Task: estimate the HISS result for an In vacancy near the interface of HfO2 on In-terminated InAs(001) (1.0 Å into the InAs from interface 2, the lower cation-terminated (001) face of InAs against HfO2, at a site bonded to 2 As + 2 O) (remark: one site in one model; the defect moves or rebonds away from this site; the same calculation in HSE06 missed its lab check).
Answer: effective correlation energy U (charge +2) -0.45 eV, effective correlation energy U (charge +1) 0.89 eV and effective correlation energy U (charge 0) -0.26 eV

Q: What does DD-PBE0 on r2SCAN+rVV10 geometries give for Ruddlesden-Popper Sr4Ti3O10 with 1 La for Sr and 1 Sc for Ti in 2 formula units (lowest arrangement found, stress-free, space group P1) (remark: not checked against measurements; the Ruddlesden-Popper cell can't hold tilts that may lower it)?
A: The theoretical band gap is 3.63 eV.